Within rev-vdW-DF2, the reaction Mo((CH3)3CN)2(N(CH3)2)2* → Mo(CH3C(CH2)(CH3)N)((CH3)3CN)(N(CH3)2)2* + H* on Mo(110) precovered with 4.6 O per nm² (surface cell area 1.75 nm²) is found to have a C–H distance in the transition state, breaking bond of 1.62 Å, an imaginary frequency of the transition state (magnitude, rigid slab) of 1031 cm⁻¹, a Bader charge on the adsorbate in the transition state (net) of -1.63 e and a ZPE difference between transition state and initial state of -0.15 eV. the CH2CH + O → C2H2 + OH reaction with all species adsorbed on Ru(0001) was studied in rev-vdW-DF2, where its C–H distance in the transition state, breaking bond equals 1.50 Å, its H-O bond length in the transition state (forming bond) equals 1.29 Å, its imaginary frequency of the transition state (magnitude, rigid slab) equals 1539 cm⁻¹, its Bader charge on the adsorbate in the transition state (net) equals -1.13 e and its ZPE difference between transition state and initial state equals -0.12 eV. Within rev-vdW-DF2, the CH3C(O)CHCHCHCH + O → CH3C(O)CHCHCHC + OH reaction with all species adsorbed on Rh(211) is found to have a C–H distance in the transition state, breaking bond of 1.34 Å, a H-O bond length in the transition state (forming bond) of 1.26 Å, an imaginary frequency of the transition state (magnitude, rigid slab) of 1455 cm⁻¹, a Bader charge on the adsorbate in the transition state (net) of -1.14 e and a ZPE difference between transition state and initial state of -0.13 eV. the reaction Ir(MeCp)(cod)* → Ir(cyclo[C(CH2)CHCHCHCH])(cod)* + H* on Ir(111) precovered with 0.6 (MeCp) per nm² (1.61 nm² cell, cod: 1,5-cyclooctadiene) was studied in rev-vdW-DF2, where its C–H distance in the transition state, breaking bond equals 1.43 Å, its imaginary frequency of the transition state (magnitude, rigid slab) equals 807 cm⁻¹, its Bader charge on the adsorbate in the transition state (net) equals 0.26 e and its ZPE difference between transition state and initial state equals -0.09 eV.